DFT results

[HSE06 on r²SCAN geometries] amorphous phase of In-Ga-Zn-O with 3:2:1 cation stoichiometry, In atom (bonded to 5 O; 3.73 Å from the defect) at an O vacancy (charge +2; the missing O was bonded to 2 In, 1 Ga and 1 Zn; nearest metals In at 2.4 Å, In at 2.5 Å, Ga at 2.6 Å, Zn at 2.9 Å and Zn at 3.0 Å) (remark: such values missed their lab check, which had only other elements; a learned potential made the glass): nuclear quadrupole interaction constant C_Q(¹¹⁵In) = 222 MHz
[LAK on r²SCAN geometries] amorphous In-Ga oxide (In:Ga = 2:1), In atom (bonded to 5 O; to 6 O without the defect; 2.41 Å from the defect) at an O vacancy (charge 0; the missing O was bonded to 4 In; nearest metals In at 1.8 Å, In at 1.9 Å, In at 2.4 Å, In at 2.5 Å and Ga at 3.5 Å) (remark: such values missed their lab check, which had only other elements; a learned potential made the glass; the sign means little, as η is near 1): nuclear quadrupole interaction constant C_Q(¹¹⁵In) = -262 MHz
[r2SCAN] amorphous phase of In-Ga-Zn-O with 4:1:1 cation stoichiometry, In atom (bonded to 6 O; 2.58 Å from the defect) at interstitial H (charge +1; as a hydroxyl; nearest metals In at 2.4 Å, In at 2.6 Å, In at 2.7 Å, Ga at 2.8 Å and Ga at 2.8 Å) (remark: such values missed their lab check, which had only other elements; a learned potential made the glass; includes a lasting rearrangement of the glass): nuclear quadrupole interaction constant C_Q(¹¹⁵In) = -47 MHz, quadrupolar asymmetry parameter ηQ = 0.69
[r2SCAN] amorphous indium zinc oxide with an atomic In:Zn ratio of 5:1, In atom (bonded to 6 O; 3.73 Å from the defect) at interstitial H (charge -1; as H on metal; nearest metals In at 1.9 Å, In at 1.9 Å, In at 3.2 Å, In at 3.2 Å and In at 3.5 Å) (remark: such values missed their lab check, which had only other elements; a learned potential made the glass; usually not the lowest form at this charge; includes a lasting rearrangement of the glass): nuclear quadrupole interaction constant C_Q(¹¹⁵In) = -222 MHz, quadrupolar asymmetry parameter ηQ = 0.60